Calculated properties

SevenNet-l3i5 (machine-learned potential) run on K3Ta2NbO9 in Cmmm, neutral O vacancy (site 2 of 4), 30-atom cell, from the pure elements finished: E_form = 5.16 eV
r²SCAN run on Cu4SnSb in F-43m, #216, neutral V_Sn center, supercell size: 24 atoms, reference: pure elements finished: E_form = -0.74 eV